| crystal | symmetry | system | method | remark | result |
|---|---|---|---|---|---|
| RhCo4 intermetallic | I4/mmm, No. 139 | - | GGA-PBEsol | - | atomic volume 11.2 Å^3/atom |
| As1 Cu1 Hf1 Si1(100) slab | P4/nmm, No. 129 | film thickness 5.4 Å | rMS-RPBEl | doubtful: it includes the strain energy of another functional's geometry | surface energy γ 1.77 J/m^2 |
| InAuNiSn intermetallic | P3m1, No. 156 | neutral interstitial tin, cell size N_atoms = 36 | GGA-PBEsol | - | D(E) averaged from about 0.4 eV below to about 0.4 eV above E_F 0.433 states/eV per atom |
| dicesium cerium hexachloride (Cs2CeCl6) | P-3m1, No. 164 | (0001)-oriented surface, film thickness 6.0 Å | N12-SX | doubtful: it includes the strain energy of another functional's geometry | surface energy γ 0.05 J/m^2 |
| gold tin antimonide Au2Sn2Sb | Cmc21, No. 36 | - | HSE | doubtful: it includes the strain energy of another functional's geometry | ΔH_f -0.02 eV atom⁻¹ |
| Cd7 S2 Se6 Sn1 | P1, No. 1 | neutral antisite selenium on the sulfur sublattice (next to 6 Cd), cell size N_atoms = 32 | r²SCAN | - | average displacement of first-nearest-neighbor atoms away from the defect site 0.056 Å; maximum host-atom displacement Δr_max 0.064 Å |
| In2Ga2S3Se | - | sheet | TPSS | doubtful | E_vac − E_VBM 6.26 eV |
| Si3CSn2 | Cm | (010) surface, 3.8 Å film | GGA-PBEsol | - | E_vac − E_VBM 4.84 eV |
| Ga2 In2 S1 Te5 | Cm, No. 8 | - | PET-OMat-S (machine-learned potential) | - | ΔH_f -0.34 eV atom⁻¹ |
| strontium gold copper germanide SrAuCuGe2 | I-4m2, No. 119 | tin substitutional on germanium, on 1 of 10 sublattice sites | r²SCAN-L | - | D(E) averaged from about 0.4 eV below to about 0.4 eV above E_F 0.333 states/eV per atom |
| Y3Pt2AuZn3 intermetallic | P-62m, No. 189 | (10-10)-oriented surface, film thickness 6.3 Å | HSE | - | calculated E_g 0.00 eV |
| zirconium tantalum carbide ZrTaC2 | C2/m, No. 12 | neutral interstitial carbon, pure-element reservoirs, 32-atom supercell | PET-OMat-S (machine-learned potential) | - | energy of formation 4.32 eV |